Simulation summary

According to PBEsol, with HSE06's band energies, potassium samarium telluride (KSmTe₂) (R3̄m, no. 166) (carriers: both) has a size of the Seebeck coefficient with 10¹⁸ holes per cm³, by that model of 470 μV/K, a holes' density-of-states mass on HSE06's bands of 0.97 mₑ and an ambipolar mobility of 45 cm²/(V s).

At the PBEsol, with HSE06's band energies level, thallium samarium sulfide (TlSmS₂) (R3̄m, no. 166) (carriers: both) shows a size of the Seebeck coefficient with 10¹⁸ holes per cm³, by that model of 330 μV/K, an acoustic phonons' share of the holes' resistance, to the nearest 5% of 0.0 %, a holes' density-of-states mass on HSE06's bands of 0.35 mₑ and an ambipolar mobility of 21 cm²/(V s).